Calculated properties

r2SCAN meta-GGA predicts that ScCoGa₄ [Cmcm, #63] has an average Bader volume of Sc of 11.8 Å³, an average Bader volume of Co of 14.3 Å³ and an average Bader volume of Ga of 17.0 Å³.

r2SCAN meta-GGA predicts that BaSr₃Mg₂ [P4mm, #99] has an average Bader volume of Ba of 43.0 Å³, an average Bader volume of Sr of 35.3 Å³ and an average Bader volume of Mg of 60.9 Å³.

r2SCAN meta-GGA predicts that FeNiAl₂ [P4/mmm, #123] has an average Bader volume of Fe of 18.5 Å³, an average Bader volume of Ni of 17.2 Å³ and an average Bader volume of Al of 5.7 Å³.

r2SCAN meta-GGA predicts that YAg₂SnSe₄ [P2/m, #10] has an average Bader volume of Ag of 19.6 Å³, an average Bader volume of Y of 15.2 Å³, an average Bader volume of Sn of 20.4 Å³ and an average Bader volume of Se of 28.6 Å³.